formula, space group, case, theory, remark, result
parallel bilayer of BN in Ab Ab stacking, -, "-1% equibiaxial strain, bottom-up stacking notation, uppercase anions", HSE06-D3(BJ) on r²SCAN+rVV10 geometries, "not checked against measurements; sensitive to the layer spacing, which this method didn't relax", energy relative to Ab Bc stacking 21.62 meV per unit cell
hexagonal TaN (tantalum nitride), #187, "Al impurity, element-rich limits at μi = μi(pure element) or where a vacancy formation energy reaches zero, other compounds neglected", PBEsol on r²SCAN geometries, the same calculation in r2SCAN missed its lab check; this route is in doubt, "activation energy for Ta-vacancy-mediated diffusion at equilibrium under Ta-rich conditions, referenced to the most stable site 6.60 eV; Q (V_Ta mechanism, equilibrium, N-rich, from the most stable site) 3.93 eV"
O interstitial in an amorphous SiO₂ stack between TaN(001) electrodes with 4.0 nm⁻² excess O, -, "at interface 2, 2.1 Å away from the last atomic plane of the electrode, 8.0×10¹³ cm⁻²", DFT (PBEsol), one site in one model, number of electrons transferred from the defect to the electrode (Bader) -0.76; Bader charge on O -0.90 e
amorphous In-Ga oxide (In:Ga = 1:1), -, "O atom (bonded to 3 Ga at 1.83 to 1.94 Å), defect-free, quenched sample 2", HSE06 on r²SCAN geometries, such values missed their lab check; a learned potential made the glass, C_Q(¹⁷O) 5.59 MHz
a-Si₃N₄ surface bearing 4.3 NH₂ groups and 4.3 NH groups per nm², -, "reaction N-H* + HfCp(NMe2)3 → N-Hf(C5H5)(NMe2)2* + HNMe2 (HfCp(NMe2)3 = (cyclopentadienyl)tris(dimethylamido)hafnium) at a full inhibitor layer of CF3COOH (bound by CF3COOH + NH2* → C2O2F3* + NH3; 3.4 per nm²), less one molecule per cell,, 1.16 nm² supercell", ωB97M-V//r²SCAN+rVV10, not checked against measurements; an unconfirmed saddle; its edge-sharing tetrahedra may be unusually reactive; one patch of a glass that a learned potential made; the slab has a lower form, "ΔE‡ relative to the separated reactants 0.22 eV; activation barrier relative to the adsorbed state 1.33 eV; transition-state destabilization by the inhibitor (positive if raised), inhibited minus uninhibited surface at their respective best sites 0.76 eV"
bare tungsten(110), -, "reaction HfCl4 → HfCl3* + Cl* at a full inhibitor layer of hexafluoroacetylacetone (enol) (bound by Hhfac → C5HO2F6* + ½ H2; 2.0 per nm²), less one molecule per cell,, 1.48 nm² supercell", r²SCAN+rVV10, -, "dTS(Hf–Cl), reacting atoms 3.34 Å; dTS(Cl–W), reacting atoms 2.40 Å"
the gas-phase reaction CH3C(CH2)NC(CH3)NCCH2 → CH3C(CH2)NCCH2 + CH2CNH, -, -, transition-state theory on PBE0-D3(BJ) with Lindemann falloff, the same calculation in ωB97M-V missed its lab check on main-group rates, log10 of the rate constant in s⁻¹ at 300 °C in 100 Pa of N₂ -7.3
adsorbed AlHCl₂ on Al/Ni-terminated NiAl(110), -, -, rev-vdW-DF2, -, shortest Al–Ni bond length between adsorbate and surface 2.42 Å; nearest-neighbour distance from adsorbate Al to surface Al 2.83 Å; shortest Cl–Al bond length between adsorbate and surface 2.58 Å; shortest H–Ni bond length between adsorbate and surface 1.55 Å; maximum Al–Cl bond distance in the adsorbate 2.23 Å; r(Al–H) within the adsorbate 1.88 Å
single-layer NbOCl₂ with the NbOI₂-type structure, -, "ε_biaxial = +4%, optimised from a polar initial guess", DFT (r2SCAN), the same calculation in r2SCAN+rVV10 missed its lab check, polar displacement of the metals along the metal-oxygen chain axis 0.248 Å
[HfCl₂(OH)₃(H₂O)]⁻(aq), -, "octahedrally coordinated, singlet spin state", ωB97M-V/SMD//B3LYP-D4 with no outer waters, -, minimum Hf–Cl Wiberg bond order 0.58; maximum Hf–Cl Wiberg bond index 0.59; WBI_min(Hf–OH) 0.78; largest Hf–hydroxide Wiberg bond order 0.83; WBI(Hf–OH₂) 0.30
an isolated pair of neutral Xe and Ir atoms, -, "lowest electronic state found, positive if the Ir end is positive", scalar-relativistic r²SCAN, -, dipole moment μ at an interatomic distance of 0.4 Å -1.55 D; dipole moment μ at an interatomic distance of 0.45 Å -2.31 D; dipole moment μ at an interatomic distance of 0.5 Å -2.61 D; dipole moment μ at an interatomic distance of 0.6 Å -2.51 D; dipole moment μ at an interatomic distance of 0.7 Å -4.47 D; dipole moment μ at an interatomic distance of 0.8 Å -3.07 D
a-HfO₂ with an OH site density of 6.7 sites/nm², -, "reaction Ru(PhEt)(Et-chd) → Ru(PhEt)* + Et-chd (Ru(PhEt)(Et-chd) = (1-ethyl-1,4-cyclohexadiene)(ethylbenzene)ruthenium), 1.19 nm² supercell", rev-vdW-DF2//r²SCAN+rVV10, r2SCAN+rVV10 missed its lab check on barriers; a higher saddle may lie on the way; a lower path may exist; a structure isn't fully relaxed; one patch of a glass that a learned potential made; the saddle may be that of another motion, ΔE‡ relative to the separated reactants 1.53 eV
SiO₂/4H-SiC stack with (0001) and (000-1) interfaces, -, "Si atom (bonded to 1 O at 1.61 Å, 2 C at 1.86 to 1.88 Å and 1 Si at 2.17 Å; bonded to the added Si; 0.6 Å into the 4H-SiC from the interface at the Si face (0001) of 4H-SiC) at Si on C's site (charge 0; 1.1 Å into the 4H-SiC from the interface at the Si face (0001) of 4H-SiC) in a stack", HSE06 ΔSCF, atoms' shifts narrowly missed their lab check; one small model of the interface; the frozen core made Si's shifts 12% too large in test molecules, "EB(Si 2p, with defect) − EB(Si 2p, same atom without defect) -0.73 eV"
titanium at the Σ3 (112)[11̄0] symmetric tilt grain boundary in fcc rhodium, -, "replacing Rh at the most open boundary site, coverage of one solute atom per 0.71 nm²", DFT (r2SCAN), this method missed its lab check, segregation energy relative to a substitutional site in bulk Rh (negative = favorable segregation) 0.18 eV
hydrogenated amorphous silicon (a-Si:H) containing 10% hydrogen (H₁₂Si₁₀₈ supercell), -, one N2 molecule, transition-state theory on r²SCAN+rVV10, "not checked against measurements; a learned potential made the glass; for the intact gas, which may also react with the glass; may be too low, as a cell with no path isn't counted; uncertain by an order of magnitude or more; a real film may be far more permeable; in some cells the gas is partly an ion, which semilocal DFT favours", "log₁₀[P/(mol m⁻¹ s⁻¹ Pa⁻¹)] for the dilute gas at 25 °C, 3-cell median -59.5; log₁₀[P/(mol m⁻¹ s⁻¹ Pa⁻¹)] for the dilute gas at 200 °C, 3-cell median -43.2; log₁₀[P/(mol m⁻¹ s⁻¹ Pa⁻¹)] for the dilute gas at 400 °C, 3-cell median -35.0"
amorphous gallium-zinc oxide (1:5 Ga:Zn), -, "O atom (neighbours Ga at 1.84 Å (which has 3 O), Ga at 1.93 Å (5 O), Zn at 2.10 Å (4 O), Zn at 2.17 Å (4 O); 2.33 Å from the defect) at an O vacancy (charge +1; the missing O was bonded to 1 Ga and 3 Zn; nearest metals Ga at 1.7 Å, Zn at 1.9 Å, Zn at 2.5 Å, Zn at 2.7 Å and Ga at 3.2 Å)", DFT (r2SCAN), a learned potential made the glass; this form is never the stable one in HSE06, integrated s spin density within the atom's PAW sphere 0.007 electrons; p spin population ρp inside the atom's PAW sphere 0.067 electrons